Simulation summary

formula & case & method & remark & result \\
\hline
underdense amorphous InGaZnO$_4$ of density 4.75 g/cm³ & Ga atom (bonded to 4 O; 3.48 Å from the defect) at interstitial H (charge -1; as a hydroxyl; nearest metals Ga at 2.3 Å, In at 2.6 Å, Zn at 3.0 Å, Ga at 3.1 Å and In at 3.1 Å) & r²SCAN & such values missed their lab check; a learned potential made the glass; metals trap two of the electrons, and in HSE06 such forms are almost never as stable as charge +1 & quadrupole coupling C_Q of ⁷¹Ga -4.0 MHz; field-gradient asymmetry η 0.74 \\
Ga$_2$O$_3$ with an amorphous structure & Ga atom (bonded to 4 O at 1.78 to 1.87 Å), defect-free, melt-quenched sample 4 & HSE06 on r2SCAN geometries & such values missed their lab check; a learned potential made the glass & quadrupole coupling C_Q of ⁷¹Ga -20.1 MHz \\
amorphous In-Ga-Zn oxide (In:Ga:Zn = 1:3:6) & Ga atom (with a share of the trapped electrons; neighbours O at 1.82, 1.90 and 1.91 Å; nearest metal Ga at 2.35 Å; 6.42 Å from the defect) at interstitial H (charge -1; as a hydroxyl; nearest metals Zn at 2.3 Å, Zn at 2.4 Å, Ga at 2.4 Å, Zn at 2.7 Å and Zn at 2.9 Å) & r²SCAN & such values missed their lab check; a learned potential made the glass; metals trap two of the electrons, and in HSE06 such forms are almost never as stable as charge +1 & quadrupole coupling C_Q of ⁷¹Ga -23.0 MHz; field-gradient asymmetry η 0.53 \\
amorphous phase of In-Ga-Zn-O with 1:3:2 cation stoichiometry & Ga atom (bonded to 4 O; 2.22 Å from the defect) at interstitial H (charge -1; as H on metal; nearest metals Zn at 1.6 Å, Ga at 2.2 Å, Zn at 2.7 Å, Ga at 2.9 Å and In at 3.0 Å) & LAK on r2SCAN geometries & such values missed their lab check; a learned potential made the glass; usually not the lowest form at this charge & quadrupole coupling C_Q of ⁷¹Ga -15.3 MHz \\
amorphous phase of In-Ga-Zn-O with 1:2:1 cation stoichiometry & Ga atom (bonded to 5 O; 2.72 Å from the defect) at an O vacancy (charge 0; the missing O was bonded to 1 Ga and 3 Zn; nearest metals Zn at 1.5 Å, Zn at 1.6 Å, Zn at 1.6 Å, Ga at 2.7 Å and In at 3.5 Å) & LAK on r2SCAN geometries & such values missed their lab check; a learned potential made the glass & quadrupole coupling C_Q of ⁷¹Ga 25.3 MHz \\
amorphous indium-gallium oxide (3:1 In:Ga) & Ga atom (bonded to 4 O; 2.73 Å from the defect) at an O vacancy (charge 0; the missing O was bonded to 1 In and 2 Ga; nearest metals Ga at 1.5 Å, In at 1.9 Å, Ga at 2.4 Å, Ga at 2.7 Å and Ga at 3.5 Å) & HSE06 on r2SCAN geometries & such values missed their lab check; a learned potential made the glass & quadrupole coupling C_Q of ⁷¹Ga -13.0 MHz \\
amorphous In-Ga-Zn oxide (In:Ga:Zn = 2:2:1) & Ga atom (bonded to 4 O at 1.83 to 1.90 Å), defect-free, quenched sample 8 & r2SCAN with semicore states & such values missed their lab check; a learned potential made the glass & quadrupole coupling C_Q of ⁷¹Ga -14.8 MHz \\
amorphous phase of In-Ga-Zn-O with 1:1:2 cation stoichiometry & Ga atom (bonded to 4 O at 1.80 to 1.92 Å), defect-free, melt-quenched sample 1 & r²SCAN & such values missed their lab check; a learned potential made the glass & quadrupole coupling C_Q of ⁷¹Ga 18.0 MHz; field-gradient asymmetry η 0.49 \\
amorphous phase of In-Ga-Zn-O with 4:2:3 cation stoichiometry & Ga atom (bonded to 5 O; 3.64 Å from the defect) at interstitial H (charge -1; as a hydroxyl; nearest metals Zn at 2.5 Å, In at 2.7 Å, In at 2.7 Å, In at 2.9 Å and Ga at 3.1 Å) & HSE06 on r2SCAN geometries & such values missed their lab check; a learned potential made the glass; it may ionize in a larger cell; metals trap two of the electrons, and in HSE06 such forms are almost never as stable as charge +1; the sign means little, as η is near 1 & quadrupole coupling C_Q of ⁷¹Ga -11.9 MHz \\
amorphous In-Ga-Zn oxide (In:Ga:Zn = 4:1:1) & Ga atom (bonded to 5 O; 3.85 Å from the defect) at interstitial H (charge -1; as H on metal; nearest metals In at 1.9 Å, In at 2.2 Å, In at 2.5 Å, In at 2.6 Å and Zn at 3.2 Å) & r²SCAN & such values missed their lab check; a learned potential made the glass; usually not the lowest form at this charge; includes a lasting rearrangement of the glass & quadrupole coupling C_Q of ⁷¹Ga 8.1 MHz; field-gradient asymmetry η 0.81 \\
amorphous In-Ga oxide (In:Ga = 1:5) & Ga atom (bonded to 4 O; 3.18 Å from the defect) at an O vacancy (charge 0; the missing O was bonded to 3 Ga; nearest metals Ga at 1.5 Å, Ga at 1.8 Å, Ga at 2.1 Å, Ga at 3.2 Å and Ga at 3.5 Å) & LAK on r2SCAN geometries & such values missed their lab check; a learned potential made the glass & quadrupole coupling C_Q of ⁷¹Ga -20.4 MHz \\